Calculated properties

[DFT-PBEsol] wurtzite-type AlN with gadolinium substituted on 16.7% of the cation sites, single-domain (0001) epitaxial film, +3% biaxial strain, alloy modeled by one Al40Gd8N48 SQS (remark: not checked against measurements): elastic constant C11 = 261 GPa, elastic constant C12 = 104 GPa, elastic constant C13 = 107 GPa, elastic constant C33 = 226 GPa, elastic constant C44 = 98 GPa